DFT results

r2SCAN on r2SCAN+rVV10 geometries gives a surface Hf atom (bonded to 5 O, and to F of the adsorbate; 0.9 Å below the adsorbate-free surface's top heavy atom; one of 2 alike) beside reacted F2 (split into 2 × F (on Hf)) on bare (001) surface of monoclinic HfO2 (0.95 nm⁻² coverage) (remark: the surface is metastable, as it has a lower form; other products may be lower) a Bader charge of Hf (ground state) of 2.64 e and a Bader charge of Hf (with the core hole, counting its charge) of 2.78 e.